DFT results

1. a-Ga2O3, O atom (bonded to 3 Ga at 1.84 to 2.00 Å) (the 2nd highest in coupling of 3 such), pristine structure from quench run 6: LAK on r²SCAN geometries (remark: such values missed their lab check; a learned potential made the glass) quadrupole coupling C_Q of ¹⁷O 5.49 MHz
2. a-In2O3, O atom (bonded to 4 In; 2.72 Å from the defect) at interstitial H (charge -1; as H on metal; nearest metals In at 2.1 Å, In at 2.2 Å, In at 2.4 Å, In at 2.5 Å and In at 3.2 Å): r²SCAN (remark: such values missed their lab check; a learned potential made the glass; usually not the lowest form at this charge; includes a lasting rearrangement of the glass) quadrupole coupling C_Q of ¹⁷O 1.95 MHz, field-gradient asymmetry η 0.89
3. amorphous ternary oxide containing gallium and zinc in a mole ratio of 2 to 1, O atom (bonded to 2 Ga and 1 Zn; to 3 Ga and 1 Zn without the defect; 2.64 Å from the defect) at an O vacancy (charge +2; the missing O was bonded to 2 Ga and 2 Zn; nearest metals Ga at 2.2 Å, Zn at 2.4 Å, Ga at 2.4 Å, Zn at 2.7 Å and Zn at 2.8 Å): HSE06 on r²SCAN geometries (remark: such values missed their lab check; a learned potential made the glass) quadrupole coupling C_Q of ¹⁷O 5.46 MHz
4. amorphous ternary oxide containing gallium and zinc in a mole ratio of 1 to 5, O atom (bonded to 4 Zn; 2.83 Å from the defect) at interstitial H (charge -1; as H on metal; nearest metals Zn at 1.6 Å, Zn at 1.8 Å, Zn at 3.0 Å, Zn at 3.0 Å and Zn at 3.2 Å): r²SCAN (remark: such values missed their lab check; a learned potential made the glass; usually not the lowest form at this charge) quadrupole coupling C_Q of ¹⁷O -2.10 MHz, field-gradient asymmetry η 0.76
5. amorphous Ga-Zn oxide (Ga:Zn = 5:1), O atom (bonded to 2 Ga and 1 Zn; 3.47 Å from the defect) at interstitial H (charge -1; as a hydroxyl; nearest metals Ga at 2.3 Å, Ga at 2.4 Å, Ga at 2.6 Å, Ga at 2.7 Å and Zn at 3.1 Å): LAK on r²SCAN geometries (remark: such values missed their lab check; a learned potential made the glass; metals trap two of the electrons) quadrupole coupling C_Q of ¹⁷O 5.84 MHz
6. amorphous In-Zn oxide (In:Zn = 2:1), O atom (bonded to 4 In; 3.04 Å from the defect) at an O vacancy holding one H (charge +1; as H on metal; the missing O was bonded to 4 In; nearest metals In at 2.1 Å, In at 2.2 Å, In at 2.4 Å, In at 2.8 Å and Zn at 3.7 Å): LAK on r²SCAN geometries (remark: such values missed their lab check; a learned potential made the glass; the structure isn't a minimum in HSE06) quadrupole coupling C_Q of ¹⁷O 2.38 MHz
7. amorphous In-Ga oxide (In:Ga = 2:1), O atom (bonded to 1 In and 2 Ga at 1.83 to 2.31 Å), defect-free, quenched sample 4: r²SCAN with semicore states (remark: such values missed their lab check; a learned potential made the glass) quadrupole coupling C_Q of ¹⁷O 5.17 MHz
8. amorphous In-Ga-Zn oxide (In:Ga:Zn = 5:1:6), O atom (bonded to 1 Ga and 3 Zn; 2.75 Å from the defect) at interstitial H (charge -1; as H on metal; nearest metals In at 1.8 Å, Ga at 2.2 Å, Zn at 2.6 Å, Zn at 2.7 Å and Ga at 2.9 Å): r²SCAN (remark: such values missed their lab check; a learned potential made the glass; usually not the lowest form at this charge) quadrupole coupling C_Q of ¹⁷O -2.34 MHz, field-gradient asymmetry η 0.73
9. a-In–Ga–Zn–O with cation ratio In:Ga:Zn = 1:4:1, O atom (bonded to 1 In, 1 Ga and 1 Zn; 3.48 Å from the defect) at an O vacancy (charge 0; the missing O was bonded to 1 In, 1 Ga and 1 Zn; nearest metals In at 2.3 Å, Zn at 2.3 Å, Ga at 2.6 Å, Ga at 2.6 Å and Zn at 3.2 Å): HSE06 on r²SCAN geometries (remark: such values missed their lab check; a learned potential made the glass; it may ionize in a larger cell; includes a lasting rearrangement of the glass) quadrupole coupling C_Q of ¹⁷O 4.47 MHz
10. amorphous ternary oxide containing indium and zinc in a mole ratio of 1 to 2, O atom (bonded to 1 In and 3 Zn at 1.97 to 2.10 Å), pristine structure from quench run 5: LAK on r²SCAN geometries (remark: such values missed their lab check; a learned potential made the glass) quadrupole coupling C_Q of ¹⁷O -1.43 MHz
11. a-In–Ga–Zn–O with cation ratio In:Ga:Zn = 1:1:2, O atom (bonded to 2 In and 2 Zn; 3.88 Å from the defect) at interstitial H (charge +1; as a hydroxyl; nearest metals Zn at 2.5 Å, Zn at 2.5 Å, In at 2.7 Å, In at 2.7 Å and In at 2.7 Å): LAK on r²SCAN geometries (remark: such values missed their lab check; a learned potential made the glass; includes a lasting rearrangement of the glass; the sign means little, as η is near 1) quadrupole coupling C_Q of ¹⁷O 1.06 MHz
12. amorphous ternary oxide containing indium and zinc in a mole ratio of 1 to 5, O atom (bonded to 1 In and 4 Zn; 3.58 Å from the defect) at an O vacancy (charge +2; the missing O was bonded to 2 In and 2 Zn; nearest metals In at 2.4 Å, In at 2.5 Å, Zn at 2.6 Å, Zn at 2.6 Å and Zn at 3.4 Å): r²SCAN (remark: such values missed their lab check; a learned potential made the glass) quadrupole coupling C_Q of ¹⁷O 2.99 MHz, field-gradient asymmetry η 0.72